{"formula": "AlB2P2As", "sg": "I-4m2, tetragonal", "case": "biaxial ε_∥ = +1.5%, (100) plane", "xc": "TASK", "theoretical band gap E_g [eV]": 1.13}